DFT results

amorphous InGaZnO4 (cooled at 3 K/ps), O atom (bonded to 1 Ga and 2 Zn; 3.85 Å from the defect) at interstitial H (charge +1; as a hydroxyl; nearest metals In at 2.3 Å, Zn at 2.4 Å, Zn at 2.4 Å, Ga at 2.7 Å and In at 2.8 Å)
functional: LAK on r2SCAN geometries
remark: such values missed their lab check; a learned potential made the glass; includes a lasting rearrangement of the glass; the sign means little, as η is near 1
¹⁷O quadrupolar coupling constant C_Q: -4.07 MHz